Compound  Space group  System  Functional  Remark  Result
amorphous InGaZnO4 of low density (5.53 g/cm³)  -  O atom (bonded to 2 In and 1 Zn; 1.98 Å from the defect) at an O vacancy holding two H (charge +2; as one H on metal and a hydroxyl; the missing O was bonded to 4 In; nearest metals In at 2.3 Å, In at 2.3 Å, In at 2.3 Å, In at 2.6 Å and Ga at 3.6 Å)  HSE06 on r2SCAN geometries  such values missed their lab check; a learned potential made the glass  quadrupole coupling C_Q of ¹⁷O -5.53 MHz
gas-phase reaction SiCl3CH3 → SiCl2CH3 + Cl  -  -  a collision-limit estimate on ωB97M(2)//PBE0-D3(BJ) with Lindemann falloff  not checked against measurements  log10 of an upper bound on the rate constant in s⁻¹ (300 °C, in 100 Pa of N2) -25.2
gallium phosphide  F-43m, cubic  stretched along [110], otherwise unconstrained  DFT-r2SCAN  -  true tensile stress (at 15% tensile strain) 14.7 GPa; true tensile stress (at 17.5% tensile strain) 15.8 GPa; true tensile stress (at 20% tensile strain) 16.7 GPa; true tensile stress (at 22.5% tensile strain) 17.3 GPa; true tensile stress (at 25% tensile strain) 17.5 GPa; true tensile stress (at 27.5% tensile strain) 17.4 GPa
low-density amorphous SiO2  -  one HF molecule, lowest-energy solute site in one amorphous cell, centred 2.54 Å from the nearest atom of the solute-free host, minimum solute–host separation r(H–O) = 1.64 Å  PBE0-D3(BJ) on r2SCAN+rVV10 geometries  not checked against measurements; the glass is a bond-switching model  solution energy (from the free gas, negative if bound) -0.41 eV
clean Rh(111)  -  C atom (bonded to H and 2 C, and to 2 Rh of the surface) of intact adsorbed Ru(EtCp)2, areal coverage of 1.01 per square nanometer  RPBE ΔSCF on r2SCAN+rVV10 geometries  not checked against measurements; partly dissociated, with a bond stretched by over 18%  core-level C 1s binding-energy shift (relative to C bonded to H, 2 C and Ru in gaseous Ru(EtCp)2, 1.43, 1.43 and 2.18 Å from its heavy neighbours, after adding the adsorbate-free surface's work function) -0.37 eV
amorphous In-Ga-Zn-O (In:Ga:Zn = 2:1:1)  -  In atom (bonded to 5 O at 2.11 to 2.24 Å) (the lower in coupling of 2 such), sample 2, generated by quenching, no defect introduced  LAK on r2SCAN geometries  such values missed their lab check, which had only other elements; a learned potential made the glass  quadrupole coupling C_Q of ¹¹⁵In -167 MHz
gaseous SnH3(nPr)  -  -  PBE0-D3(BJ)  -  dipole moment 0.97 D; HOMO energy -7.81 eV; theoretical HOMO-LUMO gap 7.56 eV; zero-point energy 297.6 kJ/mol; standard entropy at 298 K 354 J/(mol K); harmonic wavenumber of the strongest infrared band 1924 cm-1
substitutional Ta at the W site 1.2 Å below the Si-terminated (112) surface of tetragonal WSi2  -  -  r2SCAN+rVV10 on rescaled rev-vdW-DF2 geometries  the same calculation in rev-vdW-DF2 missed its lab check on pure metals  substitution energy (Ta taken from solid Ta, W returned to solid W) -0.29 eV; segregation energy (from the like site 5.1 Å deep, negative if this site is favored) -0.25 eV
gaseous PdH  -  name: palladium monohydride  binary-encounter-Bethe (BEB) theory on Hartree-Fock orbitals with an ωB97M-V threshold  not checked against measurements; Hartree-Fock's electronic state may differ from DFT's  electron-impact ionization rate coefficient (Maxwellian electrons, kT = 2 eV) 2.8e-16 m³/s; electron-impact ionization rate coefficient (Maxwellian electrons, kT = 3 eV) 1.9e-15 m³/s; electron-impact ionization rate coefficient (Maxwellian electrons, kT = 5 eV) 1.1e-14 m³/s; electron-impact ionization rate coefficient (Maxwellian electrons, kT = 10 eV) 5e-14 m³/s
clean Ru(0001)  -  tetrakis(dimethylamido)hafnium adsorbed on a full inhibitor layer of trichloro(propyl)silane (bound by Si(nPr)Cl3 → SiC3H7Cl* + 2 Cl*; 1.3 per nm²), less one molecule per cell,, surface cell area 1.57 nm²  r2SCAN+rVV10  the inhibitors move aside, over an unknown barrier  shortest distance from the molecule's Hf to the surface's Ru 2.85 Å; height of the precursor's Hf above the undisturbed layer's top heavy atom -1.0 Å; net Bader charge of the adsorbed molecule 0.14 e
a single Pt adatom on Ti(0001)  -  -  transition-state theory on RPBE with PBEsol's prefactor  the same calculation in r2SCAN+rVV10 missed its lab check on barriers  rate per path of hopping in the easiest direction (25 °C) 2.1e+08 s⁻¹; rate per path of hopping in the easiest direction (100 °C) 1.4e+09 s⁻¹; rate per path of hopping in the easiest direction (250 °C) 1.1e+10 s⁻¹; rate per path of hopping in the easiest direction (400 °C) 3.7e+10 s⁻¹
F_Se in free-standing monolayer 2H-WSe2  -  -  rev-vdW-DF2  a lower bound, as the guest's own compounds aren't counted; not checked against measurements  formation energy when neutral (W-rich, with F from F2 gas) -1.15 eV; formation energy when neutral (Se-rich, with F from F2 gas) -0.41 eV
adlayer of atomic Al on Al-terminated γ-TiAl(110)  -  supercell area of 1.37 nm²  rev-vdW-DF2  lies above a mixture of thinner and denser layers in rev-vdW-DF2  work function (2.2 per nm²) 4.37 eV; mean Bader charge per adsorbate (2.2 per nm²) -0.14 e; work function (4.4 per nm²) 4.51 eV; mean Bader charge per adsorbate (4.4 per nm²) -0.09 e; work function (6.6 per nm²) 4.58 eV; mean Bader charge per adsorbate (6.6 per nm²) -0.06 e
interstitial H at the metastable form of the coincidence interface of Al3Sc(111) with N-terminated wurtzite AlN(000-1)  -  most stable interstitial configuration, interfacial area of 1.16 nm² per solute, 4:13 surface-cell matching, rotated 13.9°, strains of 3.2% and 3.2% applied to AlN  DFT-r2SCAN  not checked against measurements; an idealized interface, with no sites tried inside the AlN; the clean interface may be only metastable  segregation energy from an interstitial site in bulk Al3Sc (negative if bound) -1.23 eV
gaseous Se(vinyl)2⁻  -  doublet, anion of: divinylselenium  ωB97X-D3(BJ)  the ion is at best metastable  Hirshfeld charge on the Se atom -0.28 e; least positive Hirshfeld charge on one vinyl ligand -0.43 e; most positive Hirshfeld charge on one vinyl ligand -0.29 e; Hirshfeld spin population on the Se atom 0.38; lowest Hirshfeld spin population on one vinyl ligand 0.05; highest Hirshfeld spin population on one vinyl ligand 0.57
B4 zinc oxide  -  sulfur-tin pair (S_O–Sn_Zn), charge +2, atom: O with 1 Sn at 2.01 Å and 3 Zn at 2.03 to 2.07 Å, 2.0 Å from the defect  r2SCAN ΔSCF  such values missed their lab check  core-level O 1s binding-energy shift (relative to the perfect crystal) 1.32 eV; initial-state part of the O 1s shift (relative to the perfect crystal) 1.41 eV; final-state (screening) part of the O 1s shift (relative to the perfect crystal) -0.09 eV
aqueous complexation reaction [Bi(H2O)8]3+ + C2H3N3 = [Bi(C2H3N3)(H2O)7]3+ + H2O  -  ligand, in any protonation state: 1,2,4-triazole  LC-ωPBE-D3(BJ)/SMD//B3LYP-D4 with no outer waters  the same calculation in ωB97M-V/SMD missed its lab check; the method's mean absolute error on like measurements is 8.8 log units  log10 of the binding constant at 25 °C 0.6
amorphous Y2O3  -  reaction Y-O + HF → Y-F + H-O of one molecule with one Y-O bond, at one 2.19 Å bond picked as typical, with the attacked Y bonded to 6 O, and the leaving O to 4 Y at angles of 107°, 110° and 133° to the bond  PBE0-D3(BJ) on r2SCAN+rVV10 geometries  a learned potential made the glass; the molecule falls apart with no barrier; the attacked bond doesn't fully break  theoretical gap of the cell at Γ (in the product) 6.08 eV
wurtzite aluminum nitride  P6_3mc, hexagonal  carbon interstitial defect, charge 0, spin 1, about Cs symmetry, nucleus: N with 4 Al at 1.88 to 1.92 Å, 2.9 Å from the atom with the most spin  DFT-HSE06  the ground state is unsure  isotropic ¹⁴N hyperfine coupling a 7.76 MHz; axial ¹⁴N hyperfine coupling b (A∥ = a + 2b) 1.14 MHz; quadrupole coupling eQVzz/h of ¹⁴N 0.15 MHz; field-gradient asymmetry η 0.13; net spin on the atom (in its Voronoi cell) 0.046 electrons; net s spin on the atom (in its PAW sphere) 0.005 electrons
gas-phase reaction ScMe3 + NH3 → ScMe2(NH2) + CH4  -  -  PBE0-D3(BJ)  not checked against measurements; the reactants first form a complex; the barrier from the reactants' complex may be much higher  activation enthalpy at 298 K (one step, from separated reactants) -72.3 kJ/mol; activation entropy at 298 K and 1 bar (one step, from separated reactants) -161 J/(mol K)
In3AlAs4  P-43m  F on As's site, an ordered alloy  DD-RSH-CAM  spin-orbit coupling matters here, and is left out  transition level above valence band (+2/0) 0.47 eV; transition level below conduction band (+2/0) 0.68 eV
gas-phase reaction Sn(tBu)(NMe2)3 → Sn(NMe2)3 + tBu  -  -  r2SCAN-D4//PBE0-D3(BJ)  -  bond dissociation enthalpy at 298 K 159.8 kJ/mol
amorphous Ga2O3  -  O atom (bonded to 3 Ga; 3.01 Å from the defect) at an O vacancy holding one H (charge -1; as H on metal; the missing O was bonded to 3 Ga; nearest metals Ga at 1.6 Å, Ga at 1.6 Å, Ga at 2.1 Å, Ga at 3.3 Å and Ga at 3.4 Å)  DFT-r2SCAN  not checked against measurements; a learned potential made the glass; metals trap two of the electrons, and in HSE06 such forms are almost never as stable as charge +1; without the cell's charged background, about 0.2 eV higher per unit of positive charge; with the core hole its sign may differ  initial-state O 1s binding-energy shift (relative to its element's mean in the defect-free film) -0.04 eV; initial-state O 1s binding-energy shift (relative to the same atom without the defect) 0.08 eV
half-Heusler MgAuSn  -  cell and coordinates from the r²SCAN meta-GGA  r2SCAN+SOC + Boltzmann transport with a constant mean free path  the same calculation in r2SCAN missed its lab check  apparent carrier density from the size of the mean Hall coefficient at 295 K 2.43 ×10²² cm⁻³; Hall mobility at 295 K per nm of mean free path 2.03 cm²/(V s)
Ta(CH3O)5 adsorbate on TaSi2(10-12), Si-terminated  -  -  rev-vdW-DF2  this method missed its lab check  adsorption energy (negative if bound) -1.74 eV; formation energy (against Ta(s), CH4(g), H2O(g) and H2(g)) 0.27 eV
wurtzite gallium nitride  P6_3mc, hexagonal  aluminum interstitial defect, direction-averaged, q = +3, n_def = 1e20 cm⁻³, carrier-phonon scattering not included  r2SCAN + T-matrix and Boltzmann transport  this method missed its lab check on dopants that give free carriers; the defect's scattering is probably a little low  lattice thermal conductivity at 300 K (with only the defect's force-constant change, as if it had no mass) 77.6 W/(m K)
Si0.5Ge0.5(100)-(2×1) with one H per dimer atom, after taking up 2.4 HCl per nm²  -  1.23 nm² supercell  HSE06//r2SCAN+rVV10  a rebuilt layer, which a real surface needn't reach; one random arrangement of the alloy; r2SCAN+rVV10 missed its lab check on level shifts  highest occupied level of the slab (relative to vacuum) -5.63 eV; lowest unoccupied level of the slab (relative to vacuum) -3.63 eV
silicon-doped Hf0.5Zr0.5O2 in the polar Pca2_1 phase, Si on 6.25% of cation sites  -  ε_biax = -2%, (111) film, one Hf15Zr15Si2O64 SQS, monodomain, axes: 1 long, 3 along P (P = 0 in fluorite)  DFT-PBEsol  not checked against measurements  piezoelectric constant e33 -2.28 C/m²; piezoelectric constant e31 -1.83 C/m²; piezoelectric constant e32 -2.01 C/m²; piezoelectric constant e15 -0.31 C/m²; piezoelectric constant e24 1.06 C/m²
SiO2 with an underlying Si3N4 layer  -  O vacancy (charge +2; 2.7 Å into the amorphous SiO2 from the interface; nearest its centre are O at 2.2 Å, O at 2.2 Å and Si at 2.5 Å) in a stack  PBEsol on HSE06 geometries  atoms' shifts narrowly missed their lab check; one small model of the interface  initial-state O 1s binding-energy shift caused by the defect (one atom 2.2 Å from the defect's centre, the lower in value of 2 sorts there) 1.97 eV; initial-state O 1s binding-energy shift caused by the defect (one atom 2.2 Å from the defect's centre, the higher in value of 2 sorts there) 2.98 eV; initial-state Si 2p binding-energy shift caused by the defect (one atom 2.5 Å from the defect's centre) 2.68 eV; initial-state Si 2p binding-energy shift caused by the defect (one atom 2.6 Å from the defect's centre) 1.90 eV; initial-state O 1s binding-energy shift caused by the defect (one atom 3.0 Å from the defect's centre) 1.87 eV; initial-state O 1s binding-energy shift caused by the defect (one atom 3.1 Å from the defect's centre) 2.74 eV
gas-phase ion-pair formation e⁻ + In(OMe)2 → In(OMe)⁺ + OCH3⁻ + e⁻  -  -  ωB97M-V//ωB97X-D3(BJ)  not checked against measurements  thermochemical threshold energy at 0 K 7.85 eV
free-standing (-101) slab of monoclinic (P21/c) HfO2 with 5 cation layers  -  no adsorbates  r2SCAN+rVV10  not checked against measurements  mean cation Bader charge in cation layer 1 (counted from the surface, mean of both faces) 2.59 e; mean cation Bader charge in cation layer 2 (counted from the surface, mean of both faces) 2.65 e; mean cation Bader charge in cation layer 3 (counted from the surface, mean of both faces) 2.65 e
HfO2 in the orthorhombic Pbcn structure with 6.25% Ce substitution on the cation sublattice  -  epitaxially strained to the (111) plane of the polar phase at +1% biaxial strain, in its own lowest-energy orientation, single Hf30Ce2O64 SQS  r2SCAN+rVV10  -  mean Bader charge of Ce 2.43 e; mean Bader charge of Hf 2.73 e; mean Bader charge of O -1.36 e